DFT results

Formula, Symmetry, System, observed, Functional, Remark, Magnetic moment [μ_B/atom]
ordered Fe2CoSi0.5Ge0.5, #31, (2+2) SL, -, r2SCAN, -, 1.39
intermetallic FeNi4, #87, -, "FeNi4 (fcc, Fm-3m): saturation moment per atom = 1 μB (0 K)", LDA, -, 1.02
intermetallic Y2FeAu, #123, -, -, MVS, doubtful, 0.48
MnRuAs4, P2/m, -, -, r2SCAN, -, 0.37
intermetallic CoNiPt2, #47, (2+2) SL, -, PBEsol, -, 0.82
cesium manganese cadmium bromide (Cs2MnCdBr6), #164, (1+1) SL, -, SOGGA, -, 0.50
Ni2Pt4CoMnFe4, #99, (1+1) SL, -, HSE06, -, 1.83
intermetallic CrFeIrPt, #25, (2+2) SL, -, r2SCAN, not the ground state, 1.68
triiron aluminide, #223, -, Fe3Al (Fm-3m): saturation moment per atom = 1.3 μB, optPBE-vdW, -, 1.59
vanadium(IV) telluride, #164, -, -, HSE06, -, 0.51
iron potassium selenide (Fe2KSe2), #139, -, -, HSE06, -, 1.40
vanadium tin oxide (VSnO4), #65, (1+1) SL, -, LDA, -, 0.17
intermetallic CoCuAuNi2, #99, (1+1) SL, -, PBEsol, -, 0.50
intermetallic MnFe3PdNi, #6, -, -, HSE06, -, 2.32
intermetallic MnCoNi2, #123, -, -, LDA, -, 0.94
intermetallic Co3Ni3Cu2, #31, (2+2) SL, -, r2SCAN, -, 0.91
LiEuTeF, #129, -, -, r2SCAN, -, 1.75
ErHCl, -, "atomically thin sheet, parallel-stacked bilayer, Cl on top of Cl", -, r2SCAN+D3(BJ), -, 0.95
intermetallic CoNiFeCu, #31, (2+2) SL, -, r2SCAN, -, 1.31
Ni6CuAu, P2/m, 1 + 1 superlattice, -, r2SCAN, -, 0.47
calcium cobalt gold silicide (CaCoAuSi2), #119, -, -, N12, -, 0.19
intermetallic MnMoCo2Ni4, #123, (1+1) SL, -, PBEsol+SOC, -, 0.63
ZnMnSr2O2SeS, #156, (1+1) SL, -, WC, -, 0.62
SrCaVO3, P2/c, 2 + 2 superlattice, -, HSE12s, not the ground state, 0.50